Calculated properties

B2Cr2Ni in P4/mbm by r²SCAN -> Cr 3d PDOS per atom integrated over occupied states 5.1, occupied Cr 3d band centre relative to E_F -2.55 eV, Ni 3d PDOS per atom integrated over occupied states 8.7, occupied Ni 3d band centre relative to E_F -2.58 eV, B 2p PDOS per atom integrated over occupied states 2.6, occupied B 2p band centre relative to E_F -4.51 eV
AlAs2Sc6Se3 in C2/m by r²SCAN -> first-neighbor distance r(Sc–As) 2.69 Å, first-neighbor distance r(Sc–Se) 2.73 Å, first-neighbor distance r(Sc–Al) 2.75 Å
HgCl2·H2O in Cmc2_1 by HSE06 -> calculated direct gap E_g^dir 3.27 eV, bandgap calculated with spin–orbit coupling (SOC) 3.10 eV, calculated minimum direct band gap with spin-orbit coupling 3.24 eV
FeLa2Pt3Si4 in P-4m2 by r²SCAN -> E_f -1.03 eV per atom
LaNi4Pd in Cmmm by r²SCAN -> E_f -0.33 eV per atom
GaNiO4Rh in P4_122 by r²SCAN+U shifted to the HSE06 gap -> zero-frequency electronic refractive index 2.22, electronic dielectric constant 4.91, refractive index n (λ = 589 nm) 2.29, double refraction at long wavelengths 0.013, optical anisotropy Δn (589 nm) 0.020, Abbe value 20
Ag3NbSe2Te2 in Cmm2 by r²SCAN+rVV10 -> elastic modulus c44 7.7 GPa, elastic modulus c55 6.3 GPa, elastic modulus c66 18.0 GPa
TlCu(SeO4)2 in R-3 by r²SCAN -> first-neighbor distance r(Se–O) 1.63 Å, first-neighbor distance r(Cu–O) 1.97 Å, first-neighbor distance r(Tl–O) 2.98 Å
AuLaPdY in F-43m by r²SCAN -> Bader partial charge averaged over La sites 1.44 e, Bader partial charge averaged over Y sites 1.68 e, Bader partial charge averaged over Pd sites -1.49 e, Bader partial charge averaged over Au sites -1.63 e
Cs2InNaP2 in Ibam by r²SCAN+rVV10 -> splitting of the top two valence bands 0.07 eV
AtGaO6Sr in P-31c by r²SCAN -> V/N 14.5 Å³/atom
FrHTl in R-3m by HSE06 -> calculated bandgap energy 0.00 eV
Ir3Ru3V2 in P-6m2 by r²SCAN -> bare conduction-electron plasma energy E_p 4.01 eV, lowest principal unscreened plasma frequency 3.71 eV, lowest volume plasmon energy E_p 9.73 eV, total solar absorptance of an opaque surface 33 %, visible transmittance T_vis at a film thickness of 10 nm 7 %, hyperbolic bandwidth 0.00 eV
PtRhZr4 in I422 by r²SCAN -> calculated bandgap energy 0.00 eV
CuLaO3 in P4/mbm by r²SCAN -> mean Bader atomic volume of lanthanum 17.2 Å³, mean Bader atomic volume of copper 7.0 Å³, mean Bader atomic volume of oxygen 11.0 Å³
NbRh2Sn2Ta in Pm by r²SCAN -> convex hull distance ΔE_hull 0.0 meV per atom, cohesive energy 5.85 eV per atom, mass per unit volume 10.19 g/cm^3, energy of formation including the spin-orbit interaction -0.551 eV per atom
AsBe2P3Sn2 in C2 by r²SCAN -> shear modulus G 52.9 GPa, Young's modulus E 129 GPa, negative ratio of transverse to axial strain 0.22, mass per unit volume 4.30 g/cm^3, incompressibility K 76.1 GPa, universal elastic anisotropy index 0.34
Pd9VY2 in P4/mmm by r²SCAN -> Bader partial charge averaged over Y sites 1.73 e, Bader partial charge averaged over V sites 1.28 e, Bader partial charge averaged over Pd sites -0.53 e
Pd2PtSc3 in P-3m1 by r²SCAN -> wavelength at the reflectance minimum 440 nm, R at the reflectance dip 18 %
FeRu3Sc2 in R-3m by r²SCAN -> mean Bader atomic volume of scandium 10.8 Å³, mean Bader atomic volume of iron 13.5 Å³, mean Bader atomic volume of ruthenium 19.9 Å³
Al4GaRhY in P4/mmm by r²SCAN -> real part of the dielectric function at 633 nm 4.8, imaginary permittivity ε″ at 633 nm 21
La5Al2Sn2 in Cmce by r²SCAN -> density of states at the Fermi energy including spin-orbit interaction 0.67 per eV per atom
CaMnO3 in I4/mcm by r²SCAN+U -> Mn 3d PDOS per atom integrated over occupied states 4.8, occupied Mn 3d band center relative to the valence band maximum -4.07 eV, O 2p PDOS per atom integrated over occupied states 5.1, occupied O 2p band center relative to the valence band maximum -2.46 eV
MgZrIrPt in F-43m by r²SCAN -> unscreened plasma frequency 5.87 eV, rms Fermi velocity ⟨v_F²⟩^(1/2) 6.95 ×10⁵ m/s, ρ_0λ product 10.3 ×10⁻¹⁶ Ω m²